Calculations on Ta₂W₃Mo₂ [R-3m] with GGA-PBEsol yield a compression modulus of 280 GPa. With GGA-PBEsol, we obtain for ordered GaTe₀.₅Se₀.₅ [R-3m] a compression modulus of 62 GPa. Calculations on BaIn2PbO6 [R-3] with GGA-PBEsol yield a compression modulus of 84 GPa. Calculations on TaV2MoP4 [Pmm2] with PET-OMat-S (machine-learned potential) yield a compression modulus of 181 GPa.